r2SCAN+U+rVV10 gives triclinic Ta₂Co₅Si₂O₁₄ (space group P1̄, #2) a shear modulus of 44 GPa and a Young's modulus of 113 GPa.

r2SCAN predicts that rhombohedral Hf₃ScKCN₄ (space group R3m, #160) has a ρ of 8.68 g/cc and a cohesive energy of 6.65 eV per atom.